Simulation summary

Calculations on an Y–Y defect pair (Y_Zr–Y_Zr) in monoclinic ZrO2 in P21/c, #14 (charge 0, atom: O with 1 O at 1.49 Å, 1 Zr at 2.21 Å and 1 Y at 2.23 Å, 2.2 Å from the defect) with PBEsol ΔSCF on r2SCAN geometries (remark: such values missed their lab check; less sure, as charge may have moved towards the hole) yield an O 1s core-level shift relative to the same site in the perfect crystal of 2.33 eV and an O 1s core-level binding energy shift relative to the average over O sites in the perfect crystal of 2.11 eV.

With LAK ΔSCF on r2SCAN geometries, we obtain for an O atom (neighbours Ga at 1.89 Å (which has 5 O), Zn at 1.90 Å (4 O), Zn at 1.94 Å (4 O); 3.25 Å from the defect) at an O vacancy holding two H (charge 0; as two H on metals; the missing O was bonded to 1 Ga and 3 Zn; nearest metals Zn at 1.6 Å, Ga at 2.0 Å, Zn at 2.2 Å, Zn at 2.3 Å and Ga at 3.3 Å) in amorphous Ga-Zn-O with Ga:Zn = 1:5 (remark: not checked against measurements; a learned potential made the glass) an O 1s BE shift vs. mean O BE of the defect-free film of -0.34 eV.